Relaxed structures from a DFT study of these cases:
- H2 adsorbed on Cu2O(100) with 5.6 bridging OH per nm² (a model of copper's native oxide), carrying the product of MoCp2H2 → MoH(C5H5)2* + H*
- the reaction MoH(C5H5)2* + H2 → MoH2(C5H5)* + CpH on Cu2O(100) with 5.6 bridging OH per nm² (a model of copper's native oxide), carrying the product of MoCp2H2 → MoH(C5H5)2* + H*

They can include metastable forms and reference structures, such as a clean host or a free molecule. Learned potentials proposed many of the starting structures, and made any amorphous part.

A slab (C10Cu64H30MoO40), relaxed in r2SCAN+rVV10 with the first 56 atoms held:
145
Lattice="11.9648 0 0 0 11.9648 0 0 0 30" pbc="T T F"
H 2.984 0.804 6.008
H 8.967 0.816 6.012
H 5.975 3.802 6.002
H 11.955 3.81 6.005
H 2.991 6.791 6.003
H 8.97 6.787 6
H -0.001 9.783 6.015
H 5.982 9.79 6.003
O 5.976 2.989 6.521
O 11.957 2.994 6.521
O 2.989 5.976 6.522
O 8.971 5.975 6.521
O 5.98 8.975 6.521
O 11.962 8.967 6.53
O 2.984 11.954 6.526
O 8.966 11.963 6.525
Cu 1.565 0.014 7.71
Cu 4.402 0.014 7.711
Cu 7.549 0.019 7.712
Cu 10.384 0.017 7.71
Cu 1.411 3.013 7.706
Cu 4.558 3.011 7.706
Cu 7.394 3.013 7.707
Cu 10.54 3.014 7.707
Cu 1.57 6.001 7.706
Cu 4.406 5.999 7.708
Cu 7.552 5.999 7.706
Cu 10.388 6.001 7.708
Cu 1.416 8.988 7.714
Cu 4.563 8.997 7.706
Cu 7.397 8.995 7.708
Cu 10.542 8.988 7.713
O 5.975 0.001 8.656
O 2.984 2.988 8.651
O 8.967 2.99 8.653
O 5.98 5.982 8.652
O 11.962 5.983 8.652
O 2.992 8.972 8.655
O 8.968 8.971 8.656
O 11.957 11.963 8.655
Cu 2.983 1.487 9.714
Cu 5.978 1.505 9.71
Cu 8.969 1.488 9.714
Cu 11.958 1.503 9.708
Cu 2.985 4.491 9.708
Cu 5.98 4.481 9.716
Cu 8.97 4.493 9.71
Cu 11.96 4.482 9.714
Cu 2.989 7.469 9.715
Cu 5.978 7.486 9.708
Cu 8.969 7.469 9.718
Cu 11.961 7.485 9.71
Cu 2.986 10.476 9.71
Cu 5.977 10.464 9.718
Cu 8.969 10.476 9.71
Cu 11.958 10.46 9.715
O 0.026 2.988 10.792
O 5.967 2.989 10.794
O 2.992 5.977 10.778
O 8.987 5.977 10.783
O 0.002 8.971 10.798
O 5.94 8.973 10.796
O 2.992 11.961 10.789
O 8.978 11.963 10.792
Cu 4.512 5.969 11.825
Cu 4.483 0.013 11.866
Cu 7.489 0.009 11.867
Cu 10.478 0 11.856
Cu 1.539 3.029 11.85
Cu 4.48 3.04 11.881
Cu 7.465 2.996 11.859
Cu 10.495 2.991 11.862
Cu 1.504 5.971 11.869
Cu 7.505 5.998 11.856
Cu 10.473 5.984 11.854
Cu 1.487 8.938 11.888
Cu 4.452 8.942 11.888
Cu 7.44 8.984 11.861
Cu 10.461 8.981 11.858
Cu 1.511 11.959 11.876
O 5.989 0.027 12.927
O 8.978 3.004 12.907
O 6.009 6.017 12.905
O 11.956 6.007 12.926
O 8.95 8.99 12.917
O 0.005 11.948 12.931
O 3.003 3.114 12.956
O 2.966 8.875 12.976
Cu 3.06 7.154 13.704
Cu 0.138 1.567 13.848
Cu 5.986 4.436 13.834
Cu 2.998 10.497 13.829
Cu 9.013 1.435 13.856
Cu 3.035 1.509 13.877
Cu 5.965 1.614 13.852
Cu 0.126 4.431 13.851
Cu 9.005 4.576 13.854
Cu 3.017 4.762 13.927
Cu 9.006 7.414 13.862
Cu 5.991 7.586 13.862
Cu 11.942 7.563 13.894
Cu 0.007 10.379 13.884
Cu 5.984 10.417 13.87
Cu 9.018 10.564 13.867
H 3.219 6.053 14.791
O 0.266 3 14.997
O 3.051 11.957 14.96
O 9.05 0.023 15.054
O 5.93 3.035 15.058
O 9.04 5.99 15.055
O 0.012 8.971 15.089
O 5.958 9 15.056
H 1.174 2.997 15.356
H 3.896 11.9 15.423
H 9.907 0.049 15.499
H 9.902 5.976 15.492
H 6.749 3.053 15.568
H 6.773 8.999 15.572
H 11.149 8.983 15.585
H 3.995 3.415 15.681
O 3.033 3.405 15.797
H 1.561 5.608 16.116
H 6.852 5.779 16.535
H 4.776 1.549 16.573
H 6.169 5.648 16.808
C 1.584 5.354 17.166
H 1.461 2.388 17.361
H 11.741 4.088 17.363
C 4.384 1.73 17.562
H 2.667 0.334 17.659
C 0.652 4.524 17.819
H 3.465 6.336 17.836
Mo 2.698 3.377 17.889
C 3.248 1.114 18.123
C 2.634 5.685 18.054
H 5.73 3.358 18.273
C 4.859 2.743 18.427
C 1.097 4.329 19.161
C 2.32 5.059 19.31
C 2.993 1.729 19.39
C 4 2.729 19.58
H 0.573 3.781 19.927
H 2.233 1.434 20.094
H 2.873 5.183 20.225
H 4.136 3.326 20.466

A slab (C10Cu64H30MoO40), relaxed in r2SCAN+rVV10 with the first 56 atoms held:
145
Lattice="11.9648 0 0 0 11.9648 0 0 0 30" pbc="T T F"
H 2.984 0.804 6.008
H 8.967 0.816 6.012
H 5.975 3.802 6.002
H 11.955 3.81 6.005
H 2.991 6.791 6.003
H 8.97 6.787 6
H -0.001 9.783 6.015
H 5.982 9.79 6.003
O 5.976 2.989 6.521
O 11.957 2.994 6.521
O 2.989 5.976 6.522
O 8.971 5.975 6.521
O 5.98 8.975 6.521
O 11.962 8.967 6.53
O 2.984 11.954 6.526
O 8.966 11.963 6.525
Cu 1.565 0.014 7.71
Cu 4.402 0.014 7.711
Cu 7.549 0.019 7.712
Cu 10.384 0.017 7.71
Cu 1.411 3.013 7.706
Cu 4.558 3.011 7.706
Cu 7.394 3.013 7.707
Cu 10.54 3.014 7.707
Cu 1.57 6.001 7.706
Cu 4.406 5.999 7.708
Cu 7.552 5.999 7.706
Cu 10.388 6.001 7.708
Cu 1.416 8.988 7.714
Cu 4.563 8.997 7.706
Cu 7.397 8.995 7.708
Cu 10.542 8.988 7.713
O 5.975 0.001 8.656
O 2.984 2.988 8.651
O 8.967 2.99 8.653
O 5.98 5.982 8.652
O 11.962 5.983 8.652
O 2.992 8.972 8.655
O 8.968 8.971 8.656
O 11.957 11.963 8.655
Cu 2.983 1.487 9.714
Cu 5.978 1.505 9.71
Cu 8.969 1.488 9.714
Cu 11.958 1.503 9.708
Cu 2.985 4.491 9.708
Cu 5.98 4.481 9.716
Cu 8.97 4.493 9.71
Cu 11.96 4.482 9.714
Cu 2.989 7.469 9.715
Cu 5.978 7.486 9.708
Cu 8.969 7.469 9.718
Cu 11.961 7.485 9.71
Cu 2.986 10.476 9.71
Cu 5.977 10.464 9.718
Cu 8.969 10.476 9.71
Cu 11.958 10.46 9.715
O 0.038 2.988 10.794
O 5.993 2.989 10.791
O 2.97 5.979 10.779
O 8.917 5.978 10.783
O 0.011 8.972 10.797
O 5.954 8.971 10.795
O 2.97 11.962 10.789
O 9.011 11.962 10.792
Cu 4.482 0.003 11.836
Cu 1.558 3.057 11.847
Cu 1.443 5.953 11.828
Cu 10.406 5.968 11.846
Cu 1.5 0.022 11.895
Cu 10.497 0.027 11.877
Cu 7.488 2.983 11.86
Cu 10.512 2.989 11.871
Cu 4.505 3.058 11.868
Cu 4.446 5.969 11.891
Cu 7.443 5.984 11.873
Cu 1.499 8.971 11.884
Cu 4.465 8.958 11.883
Cu 7.455 8.975 11.861
Cu 10.474 8.975 11.859
Cu 7.512 11.958 11.851
O 8.996 2.984 12.915
O 3.033 3.164 12.943
O 5.96 5.98 12.949
O 11.895 5.974 12.9
O 8.965 8.985 12.917
O 5.996 11.956 12.885
O 0.01 0.047 12.976
O 2.982 8.948 12.972
Cu 2.872 7.21 13.661
Cu 3.076 1.519 13.784
Cu 5.973 1.567 13.828
Cu 11.963 7.551 13.844
Cu 3.036 10.563 13.837
Cu 9.007 1.417 13.866
Cu 0.245 1.62 13.898
Cu 0.144 4.436 13.88
Cu 6.018 4.387 13.857
Cu 8.966 4.557 13.861
Cu 8.974 7.407 13.861
Cu 5.991 7.565 13.874
Cu 0.032 10.415 13.883
Cu 5.992 10.394 13.852
Cu 9.026 10.557 13.868
Cu 2.893 4.813 13.955
H 2.691 6.134 14.76
O 3.118 0.07 14.96
O 8.952 5.98 15.045
O 0.073 8.968 15.035
O 9.049 0.008 15.066
O 0.422 3.043 15.054
O 5.934 2.965 15.056
O 5.961 8.989 15.053
H 1.358 3.134 15.336
H 3.981 0.047 15.395
H 9.908 0.032 15.506
H 9.779 5.966 15.543
H 6.74 2.935 15.587
H 3.981 3.203 15.616
H 6.774 8.987 15.573
H 11.238 8.964 15.574
O 3.133 3.653 15.76
H 4.816 5.765 15.93
H 2.078 1.376 16.712
H 11.587 6.395 16.756
C 4.553 5.746 16.978
H 2.767 7.058 17.001
H 1.676 4.887 17.187
H 11.042 6.533 17.248
C 3.436 6.402 17.534
H 0.191 3.008 17.63
C 2.108 1.901 17.657
Mo 3.022 4.112 17.808
H 6.077 4.373 17.841
C 5.179 4.956 17.966
C 1.121 2.792 18.129
H 4.1 1.307 18.452
C 3.209 1.908 18.539
C 3.354 6.047 18.916
C 4.444 5.16 19.184
C 1.583 3.359 19.36
C 2.875 2.801 19.615
H 2.648 6.44 19.629
H 1.024 4.019 20.002
H 4.713 4.765 20.148
H 3.467 2.962 20.499

A slab (C10Cu64H28MoO40), relaxed in r2SCAN+rVV10 with the first 56 atoms held:
143
Lattice="11.9648 0 0 0 11.9648 0 0 0 30" pbc="T T F"
H 2.984 0.804 6.008
H 8.967 0.816 6.012
H 5.975 3.802 6.002
H 11.955 3.81 6.005
H 2.991 6.791 6.003
H 8.97 6.787 6
H -0.001 9.783 6.015
H 5.982 9.79 6.003
O 5.976 2.989 6.521
O 11.957 2.994 6.521
O 2.989 5.976 6.522
O 8.971 5.975 6.521
O 5.98 8.975 6.521
O 11.962 8.967 6.53
O 2.984 11.954 6.526
O 8.966 11.963 6.525
Cu 1.565 0.014 7.71
Cu 4.402 0.014 7.711
Cu 7.549 0.019 7.712
Cu 10.384 0.017 7.71
Cu 1.411 3.013 7.706
Cu 4.558 3.011 7.706
Cu 7.394 3.013 7.707
Cu 10.54 3.014 7.707
Cu 1.57 6.001 7.706
Cu 4.406 5.999 7.708
Cu 7.552 5.999 7.706
Cu 10.388 6.001 7.708
Cu 1.416 8.988 7.714
Cu 4.563 8.997 7.706
Cu 7.397 8.995 7.708
Cu 10.542 8.988 7.713
O 5.975 0.001 8.656
O 2.984 2.988 8.651
O 8.967 2.99 8.653
O 5.98 5.982 8.652
O 11.962 5.983 8.652
O 2.992 8.972 8.655
O 8.968 8.971 8.656
O 11.957 11.963 8.655
Cu 2.983 1.487 9.714
Cu 5.978 1.505 9.71
Cu 8.969 1.488 9.714
Cu 11.958 1.503 9.708
Cu 2.985 4.491 9.708
Cu 5.98 4.481 9.716
Cu 8.97 4.493 9.71
Cu 11.96 4.482 9.714
Cu 2.989 7.469 9.715
Cu 5.978 7.486 9.708
Cu 8.969 7.469 9.718
Cu 11.961 7.485 9.71
Cu 2.986 10.476 9.71
Cu 5.977 10.464 9.718
Cu 8.969 10.476 9.71
Cu 11.958 10.46 9.715
O 0.035 2.988 10.794
O 5.988 2.989 10.791
O 2.977 5.979 10.779
O 8.921 5.978 10.783
O 0.008 8.972 10.798
O 5.951 8.971 10.795
O 2.973 11.962 10.788
O 9.01 11.962 10.791
Cu 4.485 0.003 11.837
Cu 1.555 3.058 11.846
Cu 1.449 5.956 11.825
Cu 10.412 5.973 11.843
Cu 1.503 0.02 11.893
Cu 10.498 0.026 11.875
Cu 7.482 2.984 11.86
Cu 10.508 2.99 11.87
Cu 4.5 3.059 11.868
Cu 4.453 5.968 11.892
Cu 7.449 5.982 11.877
Cu 1.496 8.972 11.885
Cu 4.463 8.958 11.883
Cu 7.451 8.974 11.862
Cu 10.468 8.976 11.858
Cu 7.512 11.96 11.852
O 8.991 2.985 12.914
O 3.029 3.165 12.942
O 11.902 5.984 12.898
O 8.959 8.983 12.919
O 5.998 11.959 12.888
O 0.012 0.043 12.972
O 5.966 5.978 12.952
O 2.98 8.948 12.972
Cu 2.873 7.21 13.66
Cu 3.071 1.519 13.782
Cu 5.969 1.57 13.831
Cu 3.036 10.563 13.836
Cu 9.011 1.419 13.864
Cu 0.234 1.618 13.893
Cu 0.135 4.442 13.875
Cu 6.018 4.387 13.862
Cu 8.99 4.559 13.86
Cu 9.001 7.404 13.863
Cu 5.996 7.562 13.877
Cu 11.951 7.553 13.855
Cu 0.022 10.412 13.881
Cu 5.996 10.396 13.852
Cu 9.029 10.556 13.867
Cu 2.889 4.813 13.955
H 2.694 6.134 14.76
O 3.114 0.07 14.959
O 0.402 3.044 15.047
O 0.044 8.972 15.045
O 9.056 0.009 15.063
O 5.926 2.965 15.062
O 9.017 5.978 15.051
O 5.968 8.989 15.052
H 1.336 3.136 15.335
H 3.977 0.049 15.396
H 9.917 0.034 15.501
H 9.87 5.955 15.505
H 6.73 2.933 15.595
H 3.954 3.192 15.615
H 6.78 8.99 15.572
H 11.194 8.977 15.562
O 3.109 3.646 15.757
H 4.796 5.74 15.935
H 2.06 1.357 16.7
C 4.533 5.722 16.983
H 2.754 7.041 17.006
H 1.648 4.876 17.19
C 3.42 6.382 17.539
C 2.086 1.881 17.645
H 0.167 2.984 17.616
Mo 2.995 4.094 17.807
H 6.049 4.338 17.843
C 5.155 4.926 17.97
C 1.096 2.769 18.117
H 4.076 1.289 18.444
C 3.183 1.887 18.531
C 3.336 6.025 18.921
C 4.42 5.131 19.188
C 1.553 3.333 19.351
C 2.845 2.776 19.609
H 2.631 6.419 19.634
H 0.99 3.989 19.995
H 4.687 4.733 20.152
H 3.434 2.935 20.496

A slab (C10Cu64H28MoO40), relaxed in r2SCAN+rVV10 with the first 56 atoms held:
143
Lattice="11.9648 0 0 0 11.9648 0 0 0 30" pbc="T T F"
H 2.984 0.804 6.008
H 8.967 0.816 6.012
H 5.975 3.802 6.002
H 11.955 3.81 6.005
H 2.991 6.791 6.003
H 8.97 6.787 6
H -0.001 9.783 6.015
H 5.982 9.79 6.003
O 5.976 2.989 6.521
O 11.957 2.994 6.521
O 2.989 5.976 6.522
O 8.971 5.975 6.521
O 5.98 8.975 6.521
O 11.962 8.967 6.53
O 2.984 11.954 6.526
O 8.966 11.963 6.525
Cu 1.565 0.014 7.71
Cu 4.402 0.014 7.711
Cu 7.549 0.019 7.712
Cu 10.384 0.017 7.71
Cu 1.411 3.013 7.706
Cu 4.558 3.011 7.706
Cu 7.394 3.013 7.707
Cu 10.54 3.014 7.707
Cu 1.57 6.001 7.706
Cu 4.406 5.999 7.708
Cu 7.552 5.999 7.706
Cu 10.388 6.001 7.708
Cu 1.416 8.988 7.714
Cu 4.563 8.997 7.706
Cu 7.397 8.995 7.708
Cu 10.542 8.988 7.713
O 5.975 0.001 8.656
O 2.984 2.988 8.651
O 8.967 2.99 8.653
O 5.98 5.982 8.652
O 11.962 5.983 8.652
O 2.992 8.972 8.655
O 8.968 8.971 8.656
O 11.957 11.963 8.655
Cu 2.983 1.487 9.714
Cu 5.978 1.505 9.71
Cu 8.969 1.488 9.714
Cu 11.958 1.503 9.708
Cu 2.985 4.491 9.708
Cu 5.98 4.481 9.716
Cu 8.97 4.493 9.71
Cu 11.96 4.482 9.714
Cu 2.989 7.469 9.715
Cu 5.978 7.486 9.708
Cu 8.969 7.469 9.718
Cu 11.961 7.485 9.71
Cu 2.986 10.476 9.71
Cu 5.977 10.464 9.718
Cu 8.969 10.476 9.71
Cu 11.958 10.46 9.715
O 0.031 2.988 10.794
O 5.984 2.988 10.791
O 2.98 5.979 10.779
O 8.925 5.978 10.783
O 0.004 8.972 10.798
O 5.948 8.971 10.795
O 2.976 11.962 10.789
O 9.004 11.962 10.791
Cu 4.485 0.003 11.842
Cu 1.552 3.056 11.845
Cu 1.454 5.958 11.828
Cu 10.417 5.975 11.843
Cu 1.503 0.015 11.89
Cu 10.493 0.021 11.873
Cu 7.477 2.983 11.862
Cu 10.502 2.988 11.868
Cu 4.496 3.056 11.869
Cu 4.457 5.962 11.89
Cu 7.454 5.977 11.876
Cu 1.492 8.971 11.885
Cu 4.459 8.957 11.882
Cu 7.446 8.971 11.862
Cu 10.464 8.974 11.859
Cu 7.507 11.96 11.854
O 8.986 2.983 12.913
O 3.024 3.159 12.944
O 11.906 5.991 12.898
O 8.954 8.976 12.919
O 5.997 11.96 12.895
O 0.009 0.031 12.966
O 5.97 5.968 12.951
O 2.976 8.946 12.972
Cu 2.889 7.207 13.661
Cu 3.065 1.512 13.783
Cu 5.954 1.572 13.838
Cu 3.034 10.56 13.838
Cu 9 1.415 13.862
Cu 0.23 1.609 13.881
Cu 0.134 4.444 13.866
Cu 5.997 4.382 13.871
Cu 8.991 4.555 13.86
Cu 8.999 7.398 13.864
Cu 5.982 7.551 13.878
Cu 11.949 7.557 13.86
Cu 0.015 10.405 13.884
Cu 5.985 10.393 13.853
Cu 9.015 10.55 13.867
Cu 2.895 4.808 13.956
H 2.725 6.131 14.762
O 3.105 0.066 14.963
O 0.394 3.039 15.028
O 5.948 8.982 15.048
O 9.04 0.004 15.061
O 5.897 2.964 15.073
O 9.021 5.973 15.052
O 0.035 8.971 15.054
H 1.327 3.13 15.322
H 3.965 0.047 15.404
H 9.899 0.028 15.503
H 9.877 5.952 15.501
H 6.696 2.935 15.613
H 3.924 3.177 15.635
H 6.755 8.981 15.575
H 11.182 8.975 15.565
O 3.077 3.631 15.765
H 4.786 5.7 15.988
H 2.002 1.343 16.685
C 4.495 5.687 17.029
H 2.722 7.017 17.001
H 1.592 4.863 17.174
C 2.009 1.865 17.632
H 0.096 2.976 17.564
C 3.371 6.356 17.553
Mo 2.923 4.073 17.816
H 5.978 4.296 17.933
C 5.085 4.89 18.033
C 1.013 2.756 18.085
H 3.979 1.261 18.471
C 3.087 1.864 18.54
C 3.247 6.002 18.933
C 4.318 5.102 19.23
C 1.446 3.316 19.329
C 2.73 2.753 19.613
H 2.527 6.405 19.627
H 0.873 3.973 19.963
H 4.558 4.706 20.202
H 3.301 2.907 20.512

A slab (C5Cu64H24MoO40), relaxed in r2SCAN+rVV10 with the first 56 atoms held:
134
Lattice="11.9648 0 0 0 11.9648 0 0 0 30" pbc="T T F"
H 2.984 0.804 6.008
H 8.967 0.816 6.012
H 5.975 3.802 6.002
H 11.955 3.81 6.005
H 2.991 6.791 6.003
H 8.97 6.787 6
H -0.001 9.783 6.015
H 5.982 9.79 6.003
O 5.976 2.989 6.521
O 11.957 2.994 6.521
O 2.989 5.976 6.522
O 8.971 5.975 6.521
O 5.98 8.975 6.521
O 11.962 8.967 6.53
O 2.984 11.954 6.526
O 8.966 11.963 6.525
Cu 1.565 0.014 7.71
Cu 4.402 0.014 7.711
Cu 7.549 0.019 7.712
Cu 10.384 0.017 7.71
Cu 1.411 3.013 7.706
Cu 4.558 3.011 7.706
Cu 7.394 3.013 7.707
Cu 10.54 3.014 7.707
Cu 1.57 6.001 7.706
Cu 4.406 5.999 7.708
Cu 7.552 5.999 7.706
Cu 10.388 6.001 7.708
Cu 1.416 8.988 7.714
Cu 4.563 8.997 7.706
Cu 7.397 8.995 7.708
Cu 10.542 8.988 7.713
O 5.975 0.001 8.656
O 2.984 2.988 8.651
O 8.967 2.99 8.653
O 5.98 5.982 8.652
O 11.962 5.983 8.652
O 2.992 8.972 8.655
O 8.968 8.971 8.656
O 11.957 11.963 8.655
Cu 2.983 1.487 9.714
Cu 5.978 1.505 9.71
Cu 8.969 1.488 9.714
Cu 11.958 1.503 9.708
Cu 2.985 4.491 9.708
Cu 5.98 4.481 9.716
Cu 8.97 4.493 9.71
Cu 11.96 4.482 9.714
Cu 2.989 7.469 9.715
Cu 5.978 7.486 9.708
Cu 8.969 7.469 9.718
Cu 11.961 7.485 9.71
Cu 2.986 10.476 9.71
Cu 5.977 10.464 9.718
Cu 8.969 10.476 9.71
Cu 11.958 10.46 9.715
O 0.011 2.99 10.793
O 5.984 2.989 10.793
O 2.991 5.977 10.783
O 8.972 5.977 10.783
O 0.006 8.972 10.797
O 5.958 8.973 10.792
O 2.976 11.959 10.79
O 8.965 11.962 10.792
Cu 1.523 3.026 11.85
Cu 1.469 5.985 11.831
Cu 4.516 5.971 11.827
Cu 1.474 0.01 11.857
Cu 4.474 0.01 11.862
Cu 7.476 0.016 11.871
Cu 10.455 0.021 11.87
Cu 4.489 3.024 11.862
Cu 7.464 2.984 11.883
Cu 10.489 2.985 11.878
Cu 7.496 5.966 11.868
Cu 10.455 5.978 11.86
Cu 1.493 8.912 11.883
Cu 4.469 8.911 11.874
Cu 7.451 8.979 11.866
Cu 10.469 8.984 11.86
O 5.977 0.042 12.931
O 11.949 0.042 12.941
O 8.976 2.979 12.928
O 3.008 3.084 12.941
O 6.005 5.96 12.925
O 11.943 6.003 12.924
O 8.96 8.982 12.917
O 2.985 8.799 12.954
Cu 2.988 4.779 13.728
Cu 2.974 1.426 13.751
Cu 3.004 7.122 13.761
Cu 2.938 10.403 13.816
Cu 8.976 1.417 13.885
Cu 0.179 1.614 13.88
Cu 5.814 1.605 13.888
Cu 0.159 4.445 13.881
Cu 5.844 4.41 13.896
Cu 8.988 4.552 13.866
Cu 8.99 7.408 13.864
Cu 5.966 7.537 13.865
Cu 11.933 7.574 13.878
Cu 5.934 10.42 13.855
Cu 11.954 10.421 13.871
Cu 8.974 10.552 13.872
H 3.002 5.941 14.787
O 2.791 11.905 14.842
O 8.971 5.978 15.039
O 5.854 8.98 15.007
O 8.932 0 15.067
O 0.357 3.036 15.055
O 5.624 3.011 15.109
O 0.021 8.998 15.058
H 1.277 3.057 15.37
H 9.737 0.004 15.6
H 9.785 5.958 15.558
H 6.596 8.995 15.622
H 11.184 9.001 15.595
H 3.373 11.919 15.626
H 6.336 2.999 15.76
H 4.05 2.9 15.882
O 3.156 2.639 16.207
H 1.329 10.802 16.746
H 11.698 1.035 16.959
H 3.833 0.407 17.434
Mo 2.501 1.445 17.482
C 1.31 11.502 17.567
C 0.469 0.699 17.677
C 2.107 11.436 18.742
H 3.267 2.172 18.779
C 0.796 1.345 18.921
H 2.868 10.698 18.939
H 0.353 2.249 19.31
C 1.795 0.565 19.566
H 2.272 0.807 20.501
